Calculated properties

1. chalcopyrite Sb$_2$SnZn: r2SCAN unit-cell parameter a 6.327 angstrom, unit-cell edge length c 12.63 angstrom; vs expt.: a = 6.273, c = 12.546 Å (chalcopyrite, 298 K)
2. Cd7ZnS5Se3 (space group P3m1), neutral S-on-Se antisite (site 3 of 3), 48-atom cell, from the pure elements: HSE06 (remark: doubtful: it includes the strain energy of another functional's geometry) E$_f$ -0.11 eV
3. S$_4$Se$_6$Sn$_3$Ti$_2$ (space group Cm, #8), two-dimensional crystal, 2 layers thick: rVV10 cleaving energy 0.40 J/m^2
4. HgSTeZn (space group P-4m2, #115), aluminum atom occupying a mercury lattice site (Al$_{\mathrm{Hg}}$), dopant: Al, 25%: HSE06 calculated largest spacing between adjacent energy levels near the Fermi level 0.710 eV, calculated occupied-unoccupied gap 0.000 eV
5. Cr$_2$Ta (space group I4$_1$/amd, #141): BEEF-vdW near-Fermi-level density of states (DOS, window half-width ≈ 0.4 eV) 1.071 states/eV per atom
6. Mo$_3$Nb$_2$Ta (space group Cmm2, #35), (010) facet, 11.4 Å thick film: HSE06 workfunction 4.64 eV
7. AgCa$_2$Ga$_6$Sn (space group C222, #21), titanium atom occupying a calcium lattice site (Ti$_{\mathrm{Ca}}$), site fraction 1/6: r2SCAN substitution energy E$_{sub}$ 2.71 eV
8. CuPN2 (space group I-42d), Ru substituting for Cu, 25% Ru: MN15-L total spin magnetic moment of the cell 1 μ_B, maximum spin magnetic moment on a single atom 0.862 μ_B
9. Ga$_2$La$_5$Sn (space group I4/mcm, #140), neutral lanthanum-on-gallium antisite defect (La$_{\mathrm{Ga}}$), pure-element reservoirs, 32-atom supercell: BEEF-vdW (remark: doubtful: it includes the strain energy of another functional's geometry) E$_f$ 1.72 eV
10. Ga$_2$Ti$_2$Y (space group I4/mmm, #139), (100) facet, 8.0 Å thick film: PBEsol+DMFT largest persistent d-electron local moment in the paramagnet 0.935 μ_B, largest instantaneous d-shell magnetic moment 1.867 μ_B, ratio of the quasiparticle effective mass to the band mass 1.572
11. FeNiPd (space group I4mm, #107), neutral vacant iron site (Va$_{\mathrm{Fe}}$), pure-element reservoirs, 27-atom supercell: PBEsol E$_f$ 1.90 eV
12. Ge$_5$SiSn$_2$ (space group Pmm2, #25), neutral silicon-on-germanium antisite defect (Si$_{\mathrm{Ge}}$) (site 3 of 5), pure-element reservoirs, 32-atom supercell: optPBE-vdW (remark: doubtful: it includes the strain energy of another functional's geometry) E$_f$ 0.07 eV
13. S$_2$SeSiY$_4$ (space group P2/m, #10), zirconium atom occupying an yttrium lattice site (Zr$_{\mathrm{Y}}$) (next to 3 S, 1 Se and 2 Si), site fraction 1/16: HSE06 substitution energy E$_{sub}$ 1.20 eV
14. Cu$_3$PS$_2$Se$_2$ (space group Pmn2$_1$, #31), bromine atom occupying a selenium lattice site (Br$_{\mathrm{Se}}$) (site 1 of 2), site fraction 1/8: r2SCAN unit-cell parameter a 7.336 angstrom, unit-cell parameter b 6.676 angstrom, unit-cell edge length c 6.215 angstrom, average of the 4 shortest interatomic distances from the doping site 2.598 angstrom, per-atom volume change ΔV/V$_0$ 1.698 %
15. Y2AuZn (space group Fm-3m): r2SCAN unit-cell parameter a 7.153 angstrom, ρ 7.990 g/cm3, average nearest-neighbor distance ⟨d$_{NN}$⟩ 3.097 angstrom, shortest interatomic contact 3.097 angstrom
16. VGeO4 (space group I-4), neutral Ge vacancy, 30-atom cell: r²SCAN+D3(BJ) total spin magnetic moment of the cell 1 μ_B, maximum spin magnetic moment on a single atom 0.782 μ_B